Computed values

Pb4S3Te [Cmmm], Br at the S position (Br_S) (site 2 of 2), 1 out of 12 by DFT-r2SCAN -> unit-cell edge length a 8.729 Å, lattice parameter b 12.31 Å, c lattice constant 4.338 Å, average bond length at the dopant site (6 nearest neighbors) 3.142 Å, atomic volume change ΔΩ/Ω0 1.591 %
TaMoFe4 [F-43m], Re substituting for Mo, 1 in 4 by DFT-r2SCAN -> DOS within ~0.4 eV of EF 0.769 states/eV per atom, spin polarization P close to the Fermi level 9.06 %, net spin magnetic moment per cell 39.87 μ_B, highest spin moment of any atom 2.510 μ_B
Pb3SnSe2Te2 [P1], As at the Te position (As_Te) (next to 4 Pb and 2 Sn), 1 out of 8 by DFT-HSE06 -> calculated largest energy gap near the Fermi level 0.390 eV, calculated energy gap between occupied and unoccupied states 0.000 eV
Rb2LiAlF6 [P-3m1] by DFT-PBEsol -> heat of formation -3.19 eV/atom
YMoN3(001) slab [C2/c], 5.8 Å slab by N12 (remark: doubtful: it includes the strain energy of another functional's geometry) -> surface formation energy 1.17 J/m2
TaFePt2 [P4/mmm] by DFT-PBEsol -> unit-cell edge length a 3.797 Å, c lattice constant 3.954 Å
La3Ni4InGa [Cm] by DFT-PBEsol -> mean atomic volume 19.8 Å³ per atom
TiTa2NbC4 [R3m] by DFT-PBEsol -> DOS within ~0.4 eV of EF 0.317 states/eV per atom
Hf3TiBi2P2(11-20) slab [P3m1], 5.6 Å slab by DFT-r2SCAN -> mean distance to the closest neighbouring atom 2.538 Å, distance between the top and bottom atomic planes of the slab 4.779 Å, shortest interatomic distance 2.327 Å
NiAu4Zn3(110) slab [P4/mmm], 4.4 Å slab by DFT-r2SCAN (remark: doubtful) -> DOS within ~0.2 eV of EF 0.461 states/eV per atom
Sn5Si [Cmc2_1] by DFT-PBEsol -> volumetric mass density 4.959 g/cm3, mean distance to the closest neighbouring atom 2.682 Å, unit-cell edge length a 4.479 Å, lattice parameter b 12.49 Å, c lattice constant 14.88 Å, average nearest-neighbor distance around Si (CN = 4) 2.640 Å
YMn2Si(11-20) slab [R3m], 5.8 Å slab by DFT-r2SCAN (remark: doubtful) -> net magnetization 0.76 μB/atom
scheelite-type YVO4 [I41/a], H substituting for O, 12.5% H by BEEF-vdW -> calculated energy gap between occupied and unoccupied states 0.425 eV
BaGa2Ge2 [P-3m1], Cu at the Ge position (Cu_Ge), 8.33% Cu-doped by DFT-r2SCAN -> unit-cell edge length a 4.319 Å, c lattice constant 7.679 Å, average bond length at the dopant site (4 nearest neighbors) 2.460 Å, atomic volume change ΔΩ/Ω0 -0.068 %
half-Heusler TmPtSb by DFT-HSE06 -> DOS within ~0.2 eV of EF 2.531 states/eV per atom, spin polarization P close to the Fermi level -95.72 %, highest spin moment of any atom 1.833 μ_B
Ba2MoO4(001) slab [I4/mmm], 6.7 Å slab by DFT-HSE06 -> DOS within ~0.2 eV of EF 0.395 states/eV per atom
ScPt2Zn3 [P6/mmm], Ta at the Sc position (Ta_Sc), 1 out of 6 by DFT-r2SCAN -> DOS within ~0.4 eV of EF 0.441 states/eV per atom
Ga3Al5N7P [P3m1], neutral Al-on-Ga antisite (site 1 of 3), 48-atom cell by DFT-r2SCAN -> mean outward displacement of first-shell atoms from the defect site -0.051 Å, largest displacement magnitude among host-lattice atoms 0.058 Å
Ti3PtO [I4/mcm], neutral missing Ti atom (v_Ti) (14-fold site), supercell size: 40 atoms by BLYP -> DOS within ~0.4 eV of EF 0.910 states/eV per atom
Co4Pt3 [I4/mmm] by DFT-PBEsol -> second-order elastic constant C13 192.7 GPa, second-order elastic constant C33 340.7 GPa, second-order elastic constant C44 140.1 GPa, highest spin moment of any atom 1.837 μ_B, Hill-averaged Poisson ratio 0.298, longitudinal wave velocity of the polycrystalline aggregate 5.167 km s⁻¹
Fr2NaAsBr6 [Fm-3m], neutral missing Na atom (v_Na), 40-atom cell, chemical potentials of the pure elements by DFT (LDA) (remark: doubtful: it includes the strain energy of another functional's geometry) -> E_form 3.60 eV
CsNiCl3-type RbCoCl3(11-20) slab, 6.9 Å slab by DFT-HSE06 -> mean distance to the closest neighbouring atom 2.602 Å, distance between the top and bottom atomic planes of the slab 6.509 Å, shortest interatomic distance 2.384 Å
KClF6 [R-3] by PET-MAD-S 1.6+D3(BJ) (machine-learned potential) -> incompressibility 23 GPa
GeSiS3 [P2_1/c], ultrathin sheet, 1L by r2SCAN+rVV10 -> ionization energy 6.11 eV
NiAl2O4 [Fd-3m] by AM05 -> spin polarization P close to the Fermi level -99.85 %, highest spin moment of any atom 1.590 μ_B
PH4Br [P4/nmm], ultrathin sheet, 3 layers thick by MACE-MPA-0+D3(BJ) (machine-learned potential) -> cleaving energy 1.00 J/m2
Mo3Al8 [C2/m], (100) surface, 9.0 Å film by DFT-HSE06 -> DOS within ~0.2 eV of EF 0.340 states/eV per atom
Mg3CdSn2O8 [C2/m], Nb at the Sn position (Nb_Sn), 1 out of 4 by DFT-r2SCAN -> net spin magnetic moment per cell 0.969 μ_B
Ca2Pd2Ge [C2/c] by DFT-r2SCAN -> mean atomic volume 21.2 Å³ per atom
Ir8Rh2Co(001) slab [C2/m], 5.8 Å slab by BLYP -> net magnetization 0.17 μB/atom
La3Ag2Zn(110) slab [P4/mmm], 10.6 Å slab by DFT-HSE06 (remark: doubtful: it includes the strain energy of another functional's geometry) -> surface formation energy 0.83 J/m2
Y2TeS(11-20) slab [R3m], 5.9 Å slab by WC (remark: doubtful: it includes the strain energy of another functional's geometry) -> surface formation energy 1.04 J/m2